According to r2SCAN-D4//ωB97X-D3(BJ), the gas-phase dissociative electron attachment e⁻ + SnMe3(O2CH) → SnMe3⁻ + O2CH (remark: not checked against measurements) has an Eth (thermochemical, 0 K) of 2.42 eV.

At the ωB97M-V//r2SCAN+rVV10 level, 2,2,6,6-tetramethyl-3,5-heptanedione (enol) adsorbed on β-Si3N4(0001) with 6.0 F and 6.0 NH per nm² (coverage 0.67 per nm², intact) (remark: not checked against measurements) shows an E_ads (negative for stable adsorption) of -0.80 eV.

According to ωB97M-V//r2SCAN+rVV10, the reaction O-H* + Ge2H6 → O-GeH2(GeH3)* + H2 on methylated a-SiO2 (SiOCH model) with 2.8 Si-CH3 and 1.4 OH per nm² (cell footprint 1.45 nm²) (remark: not checked against measurements; one patch of a glass that a learned potential made; the slab may have a lower form) has a ΔE_rxn (separated reactants → adsorbed products) of -0.47 eV, an energy of the separated products relative to the separated reactants of -0.41 eV and a desorption energy of the gaseous by-product of 0.07 eV.

At the ωB97M-V/SMD//B3LYP-D4 level, aqueous-phase, H2PO4⁻-mediated Si–N hydrolysis of the SiN_x cluster model Si(NH2)3-NH2 (associative pathway, 3 additional explicit waters, etchant concentration 1 mol/L) (remark: this method missed its lab check) shows a G_rel of the 3rd intermediate (adduct, T = 25 °C, zero at isolated reactants) of 14.0 kJ mol⁻¹, a Gibbs free energy change from the separated reactants to the fourth intermediate (an adduct) at 25 °C of 14.2 kJ mol⁻¹, a free-energy difference at 25 °C (fifth intermediate, an adduct, minus separated reactants) of -4.2 kJ mol⁻¹, a Gibbs free energy of intermediate 6 (adduct) relative to the separated reactants at 25 °C of -52.8 kJ mol⁻¹, a Gibbs energy of the sixth transition state relative to the separated reactants (Si-O breaks and H transfer, 25 °C) of 5.2 kJ/mol and a Gibbs free energy of intermediate 7 (adduct) relative to the separated reactants at 25 °C of -51.0 kJ mol⁻¹.

According to DFT (PBEsol), Mn_3 cluster on 1L-MoS2 (minimum-energy configuration found, non-reacted with the surface) (remark: the same calculation in r2SCAN+rVV10 missed its lab check; rests on an intact structure that is metastable against reacting with the surface; its magnetic state differs between methods) has a −E_form per atom of the adsorbed cluster, relative to isolated adatoms (positive = stable) of 1.05 eV, a detachment energy of one atom to an isolated adatom of 1.80 eV and a binding energy per atom relative to free atoms (positive = bound) of 2.42 eV.

At the hybrid DFT (HSE06) level, Ag substituting for Zn in ZnO (zinc monoxide) (charge 0, spin 1/2, about C3v symmetry, nucleus: Zn with 4 O at 1.95 to 1.98 Å, 3.23 Å from the atom with the most spin, mean of 3 alike) (remark: the isotropic part lacks core polarization) shows a smallest-magnitude principal value of the ⁶⁷Zn hyperfine tensor of -1.91 MHz, an intermediate-magnitude principal value of the ⁶⁷Zn hyperfine tensor of -3.44 MHz and a largest-magnitude principal value of the ⁶⁷Zn hyperfine tensor of -3.72 MHz.

According to LC-ωPBE-D3(BJ)/SMD//B3LYP-D4, Hf–O bond cleavage in Hf(OH)3-OHf(OH)3 (HfO2 cluster model) by HO2⁻ in aqueous solution with the anion's O–O bond left intact (3 extra explicit H2O, [etchant] = 1 M, incoming ligand coordinates to the metal first) (remark: this method missed its lab check; in ωB97M-V/SMD it lies below a neighboring minimum, so is no barrier from that side; includes the metal's uptake of water; the metal may hold too few waters; forms with a further bridge, which can be much lower, were left out) has a ΔG‡(TS1) vs. separated reactants (Hf–O formation, 25 °C) of -111.7 kJ mol⁻¹ and a Gibbs free energy of the second transition state (H transfer) relative to the separated reactants at 25 °C of -146.3 kJ mol⁻¹.

At the DFT (r2SCAN) level, an O atom (of a hydroxyl; neighbours In at 2.18 Å (which has 6 O), In at 2.18 Å (6 O), In at 2.27 Å (6 O); H at 0.980 Å; 0.98 Å from the defect) at interstitial H (charge -1; as a hydroxyl; nearest metals Zn at 2.3 Å, In at 2.5 Å, In at 2.6 Å, In at 2.6 Å and In at 2.8 Å) in amorphous 4:1:1 indium-gallium-zinc oxide (remark: such values missed their lab check; a learned potential made the glass; it may ionize in a larger cell; metals trap two of the electrons, and in HSE06 such forms are almost never as stable as charge +1) shows a nuclear quadrupole coupling constant C_Q of ¹⁷O of -6.39 MHz and an electric-field-gradient (EFG) asymmetry η of 0.35.

At the RPBE ΔSCF on r2SCAN+rVV10 geometries level, a Cl atom (in ClSi; bonded to Si) of reacted Si2Cl6 (split into ClSi (on Ru), 3 × Cl (on Ru) and Cl2Si (on Ru)) on bare Ru(0001) (coverage 0.99 per nm²) (remark: not checked against measurements; other products may be lower) shows a Cl 2p3/2 CLS vs. Si-bonded Cl in gas-phase Si2Cl6 (WF of the adsorbate-free surface added) of -2.20 eV.

According to r2SCAN+rVV10, the reaction [C4H9O3P]H* + Hf(NMe2)4 → [C4H9O3P]Hf(NMe2)3* + HNMe2 (Hf(NMe2)4 = tetrakis(dimethylamido)hafnium) at a full inhibitor layer of butylphosphonic acid (bound by BuPO3H2 → PC4H10O3* + ½ H2; 5.4 per nm²), less one molecule per cell, on bare (111) face of copper (cell footprint 1.48 nm²) (remark: the reference layer relaxed to a lower form) has a transition-state H–N distance (reacting atoms) of 1.04 Å, a transition-state Hf–O distance (reacting atoms) of 2.80 Å, a transition-state O–H distance (reacting atoms) of 1.82 Å and a transition-state Hf–N distance (reacting atoms) of 2.27 Å.

According to DFT (r2SCAN), a substrate-free layer, 0.99 nm thick, parallel to the (110) plane of tetragonal CuAl2 (copper dialuminide) [I4/mcm] (9 atomic layers, Al termination on both faces, as-cut d12 = 1.35 Å to the subsurface Al layer, ordered H overlayer on the top face, coverage 4.9 atoms nm⁻²) has an adsorption height of H relative to the highest film atom of 1.02 Å and a shortest H(ads)–Al interatomic distance of 1.77 Å.

At the transition-state theory on HSE06-D3(BJ)//r2SCAN+rVV10 level, the reaction SnCl4 → SnCl3* + Cl* (opening one of the surface's Si-Si bonds) on dimerized Si(100)-(2×1) surface saturated with one Cl atom per dimer atom (1.18 nm² supercell, gas pressure 10 Pa) (remark: r2SCAN+rVV10 missed its lab check on sticking probabilities; a lower path may exist; its electronic state is in doubt) shows an Arrhenius activation energy of the reaction from the adsorbed state at 250 °C of 2.44 eV, a log10 of the first-order rate constant for reaction of the adsorbed species, in s⁻¹, at 250 °C of -10.8, a log10 of the reverse rate constant in s⁻¹ at 250 °C of 4.8 and a log10 of the one-way (forward) rate per site in s⁻¹ at 250 °C, with no reverse reaction of -19.7.